Calculated properties

r2SCAN predicts that La2MgGe3 (Pnma, #62) has a principal EFG component V_zz at the Mg site of -0.81 ×10²¹ V/m², a Mg-site field-gradient asymmetry parameter of 0.99, an unsigned quadrupole coupling constant (QCC) of Mg of 3.89 MHz and a highest zero-field quadrupole resonance frequency of the Mg nuclei of 1.03 MHz.
r2SCAN gives CaZnPF (P4/nmm, #129) a principal EFG component V_zz at the Ca site of 1.17 ×10²¹ V/m², a Ca-site field-gradient asymmetry parameter of 0.00, an unsigned quadrupole coupling constant (QCC) of Ca of 1.15 MHz, a highest zero-field quadrupole resonance frequency of the Ca nuclei of 0.247 MHz, a principal EFG component V_zz at the Zn site of -0.87 ×10²¹ V/m² and a Zn-site field-gradient asymmetry parameter of 0.00.